When Nb2Lu3C5 [#166] is calculated with a learned potential, quasi-harmonic to first order, on a structure that the potential relaxed and DFT didn't, the direction-averaged linear CTE at 300 K (MLIP) is 8.1 ×10⁻⁶ K⁻¹, the linear thermal expansivity α averaged over 300–1000 K with a machine-learned force field is 9.1 ×10⁻⁶ K⁻¹, the MLIP-predicted mode-averaged Gruneisen parameter at T = 300 K is 1.97, the (∂P/∂T)_V at 300 K from a machine-learned interatomic potential is 4.97 MPa/K, the axial thermal expansivity along a at T = 300 K using a machine-learned force field is 8.3 ×10⁻⁶ K⁻¹ and the coefficient of thermal expansion in the b direction at 300 K calculated with a machine learning interatomic potential is 8.3 ×10⁻⁶ K⁻¹.